a-SiO2 with a surface OH coverage of 4.1 per nm², reaction O-H* + MoCl5 → O-MoCl4* + HCl at a full inhibitor layer of 2,2,6,6-tetramethyl-3,5-heptanedione (enol) (bound by Hthd + OH* → C11H19O2* + H2O; 1.4 per nm²), less one molecule per cell,, lateral cell area: 1.45 nm²; r²SCAN+rVV10 (remark: not checked against measurements; from a constrained structure, not a true saddle; one patch of a glass that a learned potential made; the products lie above the transition state; the slab has a lower form); transition-state energy (relative to the separated reactants): -0.75 eV; shift of the transition-state energy by the inhibitor (inhibited less uninhibited surface, each at its best site): -0.34 eV